Calculated properties

rock-salt GaTe [Fm-3m], (110) surface, 6.1 Å film by HSE06 (remark: doubtful) -> electron work function 4.7 eV
BaSrIrAl [Cm] by r2SCAN -> DOS within ~0.4 eV of EF 0.758 states/eV per atom, arithmetic mean of the Voigt and Reuss shear moduli 6.97 GPa, E_VRH 19.11 GPa, Hill-averaged Poisson ratio 0.371, longitudinal acoustic velocity (polycrystalline average) 2.547 km s⁻¹, isotropic aggregate VS 1.153 km s⁻¹
orthorhombic SrSnO3 [Pnma], K substituting for Sr, 1 in 8 by PBEsol -> substitution energy E_sub 4.8 eV
La2Au3AgAl4 [P-4m2, no. 115] by PBEsol -> average volume per atom 20 Å³/atom